| Formula | Space group | System | Method | Remark | Result |
|---|---|---|---|---|---|
| RhSi | P213, no. 198 | native Rh interstitial (Rh_i) | PBEsol + transition-state theory with r2SCAN vibrations | the same calculation in r2SCAN missed its lab check on diffusion in compounds | base-10 logarithm of the defect diffusivity in cm²/s at 300 °C -11.2 |
| OsAl | Pm-3m, no. 221 | Al monovacancy (V_Al) | PBEsol + transition-state theory with r2SCAN vibrations | the same calculation in r2SCAN missed its lab check on diffusion in compounds; its lowest form is Os vacancy plus Os on Al's site | base-10 logarithm of the defect diffusivity in cm²/s at 300 °C -29.1 |
| AuAl | P21/m | Au vacancy, cell with β = 92° | PBEsol + transition-state theory with r2SCAN vibrations | the same calculation in r2SCAN missed its lab check on diffusion in compounds; a lower path may exist; the path runs obliquely to this direction | log10 of the defect diffusion coefficient D_d in cm²/s at 300 °C across (100) -12.7 |
| the Ni vacancy on Si-terminated MnP-type NiSi(101) | - | top atoms shifted to the lowest form found in the cut's own cell | PBEsol + transition-state theory with r2SCAN vibrations | the same calculation in r2SCAN missed its lab check on pure metals' adatoms; a lower path may exist; may depend on the cell's size; this form of the face wouldn't be stable in equilibrium | decimal logarithm of the defect diffusivity in cm²/s for surface migration along [010] at 300 °C -16.6 |
| Ru vacancy at the Al-terminated RuAl(100) surface (CsCl structure) | - | bulk-truncated surface, most stable termination | PBEsol + transition-state theory with r2SCAN vibrations | the same calculation in r2SCAN missed its lab check on pure metals' adatoms; uses lower magnetic states in which it wasn't relaxed | lg D_defect (D in cm²/s, 300 °C) -24.2; log10 of the surface diffusion coefficient for mass transport times layer thickness, δD_s in cm³/s, at 100 °C for the stoichiometric crystal -62.9; log10 of the surface diffusion coefficient for mass transport times layer thickness, δD_s in cm³/s, at 300 °C for the stoichiometric crystal -43.7; log10 of the surface diffusion coefficient for mass transport times layer thickness, δD_s in cm³/s, at 400 °C for the stoichiometric crystal -38.4 |
| the Si adatom on Si-terminated ThSi2-type LaSi2(101) | - | ideal cut | PBEsol + transition-state theory with r2SCAN vibrations | the same calculation in r2SCAN missed its lab check on pure metals' adatoms; its lowest form is Si vacancy plus 2 × Si adatom; a lower path may exist; another, rearranged cut of this plane is lower; this ideal face wouldn't be stable in equilibrium | log₁₀(D_⊥ / cm² s⁻¹) of the defect at 300 °C, perpendicular to [010] -16.4 |
| the Si adatom on Si/Ta-terminated CuAl2-type Ta2Si(101) | - | ideal cut, lowest-energy termination | PBEsol + transition-state theory with r2SCAN vibrations | the same calculation in r2SCAN missed its lab check on pure metals' adatoms; this ideal face wouldn't be stable in equilibrium; the path runs obliquely to this direction | log₁₀(D_⊥ / cm² s⁻¹) of the defect at 300 °C, perpendicular to [-1-11] -20.2 |
| platinum vacancy defect on the (101) surface (Pt termination) of I4/mmm-structured Pt2Si | - | bulk-truncated surface, most stable termination | PBEsol + transition-state theory with r2SCAN vibrations | the same calculation in r2SCAN missed its lab check on pure metals' adatoms; this ideal face wouldn't be stable in equilibrium | log₁₀(D_⊥ / cm² s⁻¹) of the defect at 300 °C, perpendicular to [010] -11.2 |
| Al8Mo3 | C2/m, no. 12 | native Al interstitial (Al_i), angle between the a and c axes of 101° | PBEsol + transition-state theory with r2SCAN vibrations | the same calculation in r2SCAN missed its lab check on diffusion in compounds; the barrier is too low for transition-state theory | log₁₀ of the defect's own diffusivity parallel to b (cm²/s, not multiplied by defect concentration) at 300 °C -3.4 |
| rhodium adatom on the mixed aluminum–rhodium termination of CsCl-type RhAl(110) | - | ideal bulk-truncated surface | r2SCAN + transition-state theory with r2SCAN vibrations | this method missed its lab check on pure metals' adatoms; uses lower magnetic states in which it wasn't relaxed | log₁₀(D_⊥ / cm² s⁻¹) of the defect at 300 °C, perpendicular to [001] -9.4; log₁₀ δD (surface mass transport, cm³/s, 100 °C, across [001], stoichiometric) -48.1; log₁₀ δD (surface mass transport, cm³/s, 300 °C, across [001], stoichiometric) -34.5; log₁₀ δD (surface mass transport, cm³/s, 400 °C, across [001], stoichiometric) -30.7 |
| Zr vacancy at the Si-terminated ZrSi(010) surface (CrB structure) | - | bulk-truncated surface, most stable termination | PBEsol + transition-state theory with r2SCAN vibrations | the same calculation in r2SCAN missed its lab check on pure metals' adatoms | log₁₀(D_⊥ / cm² s⁻¹) of the defect at 300 °C, perpendicular to [001] -26.6; log₁₀ δD (surface mass transport, cm³/s, 100 °C, across [001], stoichiometric) -73.5; log₁₀ δD (surface mass transport, cm³/s, 300 °C, across [001], stoichiometric) -50.5; log₁₀ δD (surface mass transport, cm³/s, 400 °C, across [001], stoichiometric) -44.1 |
| LiAl | Fd-3m, no. 227 | native Al interstitial (Al_i) | PBEsol + transition-state theory with r2SCAN vibrations | the same calculation in r2SCAN missed its lab check on diffusion in compounds; its lowest form is Al on Li's site plus Li interstitial | base-10 logarithm of the defect diffusivity in cm²/s at 300 °C -4.4 |